Simulation summary

formula, space group, theory, ΔHf [eV/atom]
FeV₄O₁₂, P1, r2SCAN+U, -2.05
Ag₄Au₄Ga, I4/mmm, r2SCAN meta-GGA, -0.06
ScRu₄Sn₆, I4̄2m, r2SCAN meta-GGA, -0.25
Ca₂PdGa₃, Fmmm, r2SCAN meta-GGA, -0.64
TaNi₅Zn₂, I4/mmm, r2SCAN meta-GGA, -0.30
Cs₂Ag₂BaI₆, C2/m, r2SCAN+rVV10, -1.25
La₃InGa₃, C2/m, r2SCAN meta-GGA, -0.69
CaHf₈S₁₆, P3̄m1, r2SCAN+rVV10, -1.85